Calculated properties

Compound	Case	Theory	Remark	Result
clean Cu(111)	dimethylbis(methylcyclopentadienyl)hafnium adsorbed on a full inhibitor layer of aniline (bound by aniline → C6H6N* + ½ H2; 5.4 per nm²), 1.48 nm² periodic slab model	r2SCAN+rVV10	-	closest C···H contact, C of the molecule to H of an inhibitor 2.64 Å; precursor Hf height relative to the top of the undisturbed layer (highest heavy atom) 4.6 Å; Bader charge of the adsorbate -0.01 e
TiN (100), bare	reaction ZrCp(NMe2)3 → Zr(C5H5)(NMe2)2* + NMe2* (ZrCp(NMe2)3 = (cyclopentadienyl)tris(dimethylamido)zirconium), 1.16 nm² periodic slab model	r2SCAN+rVV10	a structure isn't fully relaxed; crowded by its periodic images	Bader partial charge on the reacting Ti atom in the transition-state structure 1.89 e; Bader partial charge on the reacting Zr atom in the transition-state structure 1.95 e; Bader partial charge on the reacting N atom in the transition-state structure -1.19 e
a-Al2O3 (7.2 OH/nm²)	reaction MoCl5 → MoCl4* + Cl* at a full inhibitor layer of benzoic acid (bound by PhCOOH + OH* → C7H5O2* + H2O; 4.5 per nm²), in-plane cell area 1.11 nm², pressure of the gas 10 Pa	transition-state theory on r2SCAN+rVV10	not checked against measurements; from a constrained structure, not a true saddle; one patch of a glass that a learned potential made; the slab has a lower form; with estimated vibrations	log10(ν / s⁻¹) of the reaction out of the adsorbed state at 400 °C 10.3; log10(k/s⁻¹) from the adsorbed state at 400 °C -24.0
a-HfO2 (6.7 OH/nm²)	reaction O-H* + SiH3Cl → O-SiH3* + HCl, 1.19 nm² periodic slab model	ωB97M-V//r2SCAN+rVV10	not checked against measurements; one patch of a glass that a learned potential made	ΔE_rxn (separated reactants → separated products, surface annealed) -0.33 eV